First-principles data

Crystal	Symmetry	Case	Method	Remark	Result
Cd5Zn3S4Se4	Cm	-	LDA	doubtful: it includes the strain energy of another functional's geometry	E_form -0.61 eV per atom
SiGe5N8	Pm, monoclinic	biaxial ε∥ = +1.6%, (001) plane	r2SCAN	-	E_strained − E_unstrained 6.878 meV per atom; mean in-plane stress σ∥ (positive = tensile) 5.890 GPa
B2NAs	Cmm2, orthorhombic	-	PBE+D3	doubtful: it includes the strain energy of another functional's geometry	E_form 0.09 eV per atom
SrAgSeCl	P4/nmm, tetragonal	-	PBE	-	mass density 5.170 g/cm^3; average nearest-neighbour interatomic distance 2.871 Å; a 4.556 Å; cell parameter along the c axis 9.590 Å; average of the 4 shortest interatomic distances from the Cl site 2.934 Å
SiGe	P-6m2, hexagonal	under 1 GPa	PBE	-	ΔV/V -1.286 %
layered perovskite Sr2MoO4	I4/mmm	+4.5% shear strain between [001] and [100]	PET-OMat-S (machine-learned potential)	-	E_strained − E_unstrained 5.289 meV per atom; shear component of the stress tensor 2.511 GPa
PbSnSeTe	R3m	-	vdW-DF	without LO-TO splitting	highest phonon wavenumber at q = 0 (without LO–TO splitting) 133 cm-1
GeSi4C5	I-4, tetragonal	-	AM05	doubtful: it includes the strain energy of another functional's geometry	E_form -0.12 eV per atom
Na3SbO3	I-43m	-	LDA	-	computed bandgap 3.05 eV
TaNbO4 (tantalum niobium oxide)	P21/c, monoclinic	biaxial ε∥ = -0.5%, (010) plane	MACE-MPA-0 (machine-learned potential)	-	mean atomic volume 12.1 Å^3/atom
cadmium iodide	-	freestanding sheet, biaxial in-plane strain ε = +3%	r2SCAN	-	electron affinity 3.87 eV
Ge8S2Se5Te	Pm, monoclinic	+2% strain along [100], no Poisson relaxation	HSE06@PBE	-	computed bandgap 1.24 eV
HfVNb2N4 (hafnium vanadium niobium nitride)	P2/m, monoclinic	in the HfTaNb2N4 lattice	PBE	-	net magnetic moment μ 0.14 Bohr magnetons per atom
monoclinic dicopper tin trisulfide	-	uniaxial strain ∥ [010]: -1.2%	LDA	-	computed bandgap 0.00 eV
MgZnO2 (magnesium zinc oxide)	P3m1, trigonal	uniaxial strain ∥ [0001]: -2%	rigid-ion Morse (force field)	-	E_strained − E_unstrained 0.899 meV per atom; σ (uniaxial, tension positive) -1.089 GPa
ZrZn3	Pm-3m	-	LDA	-	E_form -0.27 eV per atom